## tetragonal MnAg2SiSe4 (I-4)
HSE results
net moment: 0.00 μB/atom

## rhombohedral MnTe2 (R-3m)
LDA results
net moment: 0.91 μB/atom

## rhombohedral CrPbF6 (R-3m), in the PbRhF6 lattice
r²SCAN results
net moment: 0.25 μB/atom

## trigonal VHf3Se7Te (P3m1)
TM results
net moment: 0.10 μB/atom